TaNbZn (space group Cmmm)
functional: r2SCAN
mean Bader basin volume (Ta): 17.3 Å³
mean Bader basin volume (Nb): 16.8 Å³
mean Bader basin volume (Zn): 15.7 Å³

IrSbP (space group #14)
functional: r2SCAN
bulk modulus: 165 GPa

Rb₃MoN₃ (space group #63)
functional: r2SCAN
r2SCAN gap without the coupling: 1.60 eV

CaPd4Zn2Ga (space group R-3m)
functional: r2SCAN
interband ε2 (0.5 eV): 71
interband ε2 (0.75 eV): 42
interband ε2 (1 eV): 18
interband ε2 (1.25 eV): 10
interband ε2 (1.5 eV): 10
interband ε2 (2 eV): 9.4